Simulation summary

| formula | case | theory | remark | result |
|---|---|---|---|---|
| clean tungsten (110) surface | reaction HfCp(NMe2)3 → C11H22HfN3* + H* (by C-H scission; HfCp(NMe2)3 = (cyclopentadienyl)tris(dimethylamido)hafnium) at a full inhibitor layer of trichloro(propyl)silane (bound by Si(nPr)Cl3 → SiC3H7* + 3 Cl*; 1.3 per nm²), less one molecule per cell,, lateral cell area: 1.48 nm² | r2SCAN+rVV10 | an unconfirmed saddle; the inhibitors move aside, over an unknown barrier | transition-state C–H distance (reacting atoms) 1.44 Å; transition-state H–W distance (reacting atoms) 1.84 Å; transition-state C–W distance (reacting atoms) 2.49 Å |
| clean ruthenium (0001) surface | reaction HfCp(NMe2)3 → C11H22HfN3* + H* (by C-H scission; HfCp(NMe2)3 = (cyclopentadienyl)tris(dimethylamido)hafnium) at a full inhibitor layer of thiophene (bound by thiophene → C4H4S*; 2.5 per nm²), less one molecule per cell,, lateral cell area: 1.57 nm² | r2SCAN+rVV10 | - | transition-state C–H distance (reacting atoms) 1.54 Å; transition-state H–Ru distance (reacting atoms) 2.06 Å; transition-state C–Ru distance (reacting atoms) 3.33 Å |